Simulation summary

At the DFT-HSE06 level, Na₂GeSSe₂ (Cmc2₁) shows a theoretical smallest direct gap of 3.013 eV and a median energy of the optical transitions of 6.884 eV.
According to rVV10, C5H13Cl3N2Mg (P21) has a mean electron effective mass of 1.09 m_e.
At the r²SCAN+rVV10 level, VReSe4 (Cm) (at 6 GPa) shows a density of states within about 0.2 eV of the Fermi level of 0.333 states/eV per atom.
At the SevenNet-l3i5 (machine-learned potential) level, Au2Al (P63/mmc) shows a volume of 17.1 Å³/atom.
At the DFT-HSE06 level, elemental silicon-V (initial space group P6/mmm) shows a density of states within about 0.4 eV of the Fermi level of 0.297 states/eV per atom.
According to r²SCAN+rVV10, VMo₂Se₂Te₄ (P3m1) has a formation energy of -0.46 eV/atom.
According to MACE-MPA-0 (machine-learned potential), Hf₃GeN₂ (P6₃/mmc) has an elastic constant C44 of 118.5 GPa, a Poisson's ratio (Hill average) of 0.296, a longitudinal speed of sound in a polycrystal of 5.022 km/s, a transverse speed of sound in a polycrystal of 2.704 km/s and an elastic Debye temperature of 372.2 K.
According to HSE06+D3, C₆H₁₀S₂ (P2₁/c) has a theoretical band gap of 4.74 eV.